At the HSE06+D3 level, a two-dimensional (2D) nanosheet of Bi2Sb4SeTe8 (Cm) (1L) shows a computed direct gap Eg,dir of 1.348 eV.
According to r2SCAN meta-GGA, the (100) surface of Ga2Al3As3Sb2 (I-4m2) (6.2 Å film) has a computed direct gap Eg,dir of 0.689 eV.